ωB97X-D3(BJ) gives the post-reaction complex of the gas-phase protolysis ScHCl₂ + H₂ → ScH₂Cl + HCl (total electron spin 0) a Sc–Cl distance (bond broken in the reaction) of 2.66 Å, a bond order (Mayer) of the Sc–Cl bond broken on going from reactants to products of 0.34, an interatomic distance for the H–H bond that undergoes cleavage of 3.89 Å, a Mayer bond index of the scissile H–H bond of 0.00, a separation of the scandium and hydrogen atoms between which the reaction forms a bond of 1.80 Å and a scandium-hydrogen bond order from Mayer analysis for the bond that the reaction forms of 0.96.